First-principles data

compound	symmetry	system	observed	functional	remark	result
monoclinic Y2AlInO6	Cm	-1% equibiaxial strain in (100)	-	N12-SX	-	computed band gap 4.70 eV
monoclinic ordered In0.6Ga0.4Sb	Cm	-	-	PET-MAD-S 1.6+D3(BJ) (machine-learned potential)	-	bulk modulus 46 GPa
hexagonal AuSb	P6_3/mmc	-	-	DFT (PBEsol)	-	density of states within about 0.2 eV of the Fermi level 0.383 states/eV per atom; mean Fermi velocity 8.662 10⁵ m/s; Drude plasma energy (mean over directions) 8.022 eV; Drude plasma energy (in the basal plane) 7.852 eV; Drude plasma energy (along c) 8.351 eV; resistivity times mean free path, ρλ (mean over directions) 9.270 10⁻¹⁶ Ω m²
anti-CdCl2-type diyttrium carbide	-	-	band gap 0 eV (metallic, no gap)	HSE12s	-	computed band gap 0.00 eV
SrCaRu2P2	Imma	-	-	r2SCAN meta-GGA	-	formation energy -0.94 eV/atom
orthorhombic Sc2GaN3	Immm	+1.2% equibiaxial strain in (001)	-	B3LYP	-	computed smallest direct gap 3.323 eV
trigonal HgAlSCl	P3m1	-	-	r2SCAN+D3(BJ)	-	mean electron effective mass 0.34 m_e
trigonal SbGa2Al3As6	P3m1	-	-	HISS	doubtful: the gap is so narrow that the bands may be inverted	hole mass (harmonic mean over directions) 0.592 m_e
tetragonal AgHg2InTe4	I-42m	-	-	HSE06 hybrid DFT	-	computed smallest direct gap 0.436 eV
orthorhombic ordered Zr0.25Ti0.75C	Pmmm	-	-	OFR2	-	computed band gap 0.00 eV
CsRbTe	P4/nmm	-3% biaxial strain in the (001) plane	-	r2SCAN meta-GGA	-	strain normal to the (001) plane 2.743 %
tetragonal W5Cr	P4/mmm	-	-	AM05	-	density of states within about 0.2 eV of the Fermi level 0.534 states/eV per atom
tetragonal Rb3AgMg4Sb4	I4mm	-	-	HISS	-	computed band gap 0.62 eV
Hf2CN4	P-3m1	-	-	QSGW	-	computed smallest direct gap 4.427 eV
trigonal CsLiZrF6	P312	-	-	r2SCAN+rVV10	-	hole mass (harmonic mean over directions) 2.259 m_e
IBr3Cl4	Pm	-	-	HSE06+D3(BJ)	-	bulk modulus 8 GPa